Q: What does GGA-PBE give for monoclinic Sc2TaNbRu4Si4 (Pm, no. 6) (sheared by +2.25% between the [001] and [100] axes)?
A: The density of states within about 0.4 eV of the Fermi level is 0.571 states/eV per atom, the energy relative to the unstrained cell is 2.025 meV/atom and the shear stress is 1.856 GPa.

Task: estimate the LDA result for monoclinic LiScN2I2 (P2_1/c, no. 14).
Answer: density of states within about 0.4 eV of the Fermi level 0.340 states/eV per atom

Q: What does TPSS give for monoclinic In4AuAlAs5P (Cm, no. 8)?
A: The density of states within about 0.4 eV of the Fermi level is 0.296 states/eV per atom.

Q: What does AM05 give for monoclinic NbSn3S4Se4 (Pm, no. 6)?
A: The density of states within about 0.4 eV of the Fermi level is 0.325 states/eV per atom.

Task: estimate the GGA-PBEsol result for rhombohedral CoAsO3 (R3c, no. 161) (remark: doubtful: the average over energy may be far from the value at the Fermi level itself, and can even change the other way).
Answer: density of states within about 0.4 eV of the Fermi level 0.432 states/eV per atom

Q: What does GGA-PBE give for orthorhombic CrTiCN (Pmmm, no. 47) (sheared by +3% between the [010] and [001] axes)?
A: The density of states within about 0.4 eV of the Fermi level is 0.212 states/eV per atom, the largest spin moment on one atom is 2.242 μB, the energy relative to the unstrained cell is 4.812 meV/atom and the shear stress is 5.442 GPa.

Q: What does WC give for monoclinic Ni4B3 (+2% equibiaxial strain in (100))?
A: The density of states within about 0.4 eV of the Fermi level is 0.443 states/eV per atom.

Q: What does rSCAN give for orthorhombic NbWTi2O8 (Immm, no. 71)?
A: The density of states within about 0.4 eV of the Fermi level is 0.502 states/eV per atom.

Q: What does r²SCAN give for WCr2B3 (Amm2)?
A: The density of states within about 0.4 eV of the Fermi level is 0.560 states/eV per atom.

Q: What does GGA-PBEsol give for H2MnFeO4 (Pmc21) (-1.5% uniaxial strain along [010], other dimensions held) (remark: doubtful: the cell isn't fully relaxed)?
A: The density of states within about 0.4 eV of the Fermi level is 0.463 states/eV per atom, the spin polarisation near the Fermi level is -37.32 %, the largest spin moment on one atom is 3.359 μB, the energy relative to the unstrained cell is 29.67 meV/atom and the uniaxial stress, positive in tension is -4.759 GPa.

Q: What does r²SCAN give for Ni8GeSi7 (Pm) (-3% biaxial strain in the (100) plane)?
A: The density of states within about 0.4 eV of the Fermi level is 0.258 states/eV per atom, the energy relative to the unstrained cell is 19.78 meV/atom and the mean in-plane stress, positive in tension is -8.737 GPa.

Task: estimate the GGA-PBEsol result for hexagonal HfCd2 (P6_3/mmc, no. 194) (+2% equibiaxial strain in (0001)).
Answer: density of states within about 0.4 eV of the Fermi level 0.959 states/eV per atom, energy relative to the unstrained cell 8.889 meV/atom and mean in-plane stress, positive in tension 3.394 GPa